DFT results

HSE06 gives the monoclinic Zr5TiC6(1 0 0) surface in C2/m (6.9 Å thin film) a workfunction of 3.6 eV. SevenNet-l3i5 (machine-learned potential) predicts that Sb substituting for Ge (site 3 of 3) in La2Pt3AgGe4 in C222 (1 in 12) has an energy of substitution of 0.0 eV. SevenNet-0 (machine-learned potential) gives tetragonal CsRbTe in P4/nmm a V/N of 57 A^3/atom. optB88-vdW gives a neutral Sb vacancy (next to 1 Ga and 3 In) in In3GaP2Sb2 in Pm (32-atom cell) a near-Fermi-level density of states (DOS, window half-width ≈ 0.4 eV) of 0.151 states/eV per atom. MACE-MPA-0 (machine-learned potential) predicts that beryllium incorporated on the cobalt sublattice (Be_Co) in cubic CoPt3 in Pm-3m (substitution level 1/8) has an energy of substitution of -0.8 eV. HSE06 gives boron incorporated on the nitrogen sublattice (B_N) in tetragonal Hf4CN in I41md (substitution level 1/6) (remark: doubtful: it includes the strain energy of another functional's geometry) an energy of substitution of 2.9 eV. MVS gives rhombohedral La2ZnCrO6 in R-3 a largest on-site spin moment of 2.106 μB. HSE06 gives the tetragonal CsF2(0 0 1) surface in I4/mmm (17.8 Å thin film) a near-Fermi-level density of states (DOS, window half-width ≈ 0.2 eV) of 0.422 states/eV per atom. r2SCAN predicts that the monoclinic AuInTe2(1 0 0) surface in P21 (6.8 Å thin film) has an ionization potential (IP) of 5.6 eV. LDA predicts that tantalum incorporated on the uranium sublattice (Ta_U) in Th3P4-type U3Sb4 (substitution level 1/12) has an energy of substitution of 1.1 eV. PBEsol predicts that a neutral H vacancy (1-fold site) in KH3Cu2P2O8F2 in C2/m (36-atom cell) (remark: doubtful: the moment doesn't fit the electron count, so bands are partly filled on this k-mesh) has a total spin magnetic moment of the cell of 3.21 μB and a largest on-site spin moment of 0.681 μB. optB88-vdW predicts that the monoclinic Ag2Cu3In(0 1 0) surface in Cm (9.1 Å thin film) (remark: doubtful: it includes the strain energy of another functional's geometry) has a surface energy per unit area of 1.3 J/m^2.